DFT results

At the r2SCAN+rVV10 level, NaO (10$\bar{1}$0) on CaCN$_2$ (01$\bar{1}$2) shows a work of separation of 0.857 J/m², a shortest distance across the interface of 2.31 angstrom and an interface dipole potential step ΔV of -0.535 eV. At the r2SCAN+rVV10 level, MoSe$_2$ (0001) on MgF$_2$ (101) shows a work of separation of 0.278 J/m², a shortest distance across the interface of 3.10 angstrom and an interface dipole potential step ΔV of -0.0167 eV. According to r2SCAN+rVV10, Na (110) on Ru$_2$Si (010) has a work of separation of 1.38 J/m², a shortest distance across the interface of 2.77 angstrom and a work function of Na minus that of Ru$_2$Si of -2.02 eV. According to r2SCAN+rVV10, Pt (111) on MgCO$_3$ (10$\bar{1}$4) (remark: this method failed a lab check: work of separation) has a work of separation of 0.548 J/m². According to r2SCAN+rVV10, NaBr (100) on CuCrO$_2$ (1$\bar{1}$02) has a work of separation of 0.446 J/m², a shortest distance across the interface of 2.74 angstrom and an interface dipole potential step ΔV of -0.486 eV. According to r2SCAN+rVV10, Fm-3m Cu(100) on Cmcm ZrTe5(010) has a work of separation of 0.940 J/m², a shortest distance across the interface of 2.41 angstrom and a work function of Cu minus that of ZrTe$_5$ of 0.108 eV. At the r2SCAN+rVV10 level, KLaO$_2$ (0001) on HfS$_2$ (0001) shows a work of separation of 0.456 J/m², a shortest distance across the interface of 3.33 angstrom and an interface dipole potential step ΔV of -3.54 eV. According to r2SCAN+rVV10, Pb (111) on Ac$_2$O$_3$ (0001) (remark: this method failed a lab check: work of separation) has a work of separation of 0.542 J/m².